- CaAl2Ge2 (space group #164), constrained to the CaAl2Si2 lattice: TPSS density of states within about 0.2 eV of the Fermi level 0.114 states/eV per atom